The (010) facet of Ti-Pt-Cu-Al compound TiPtCuAl3 (Amm2, #38) (7.4 Å film) was studied in DFT-PBE (remark: doubtful: it includes the strain energy of another functional's geometry), where its surface energy equals 1.75 J m-2.
Within AM05, the (110) facet of Ti-Nb-Ru compound TiNbRu2 (P4/mmm, #123) (8.6 Å film) (remark: doubtful: it includes the strain energy of another functional's geometry) is found to have a surface energy of 2.64 J m-2.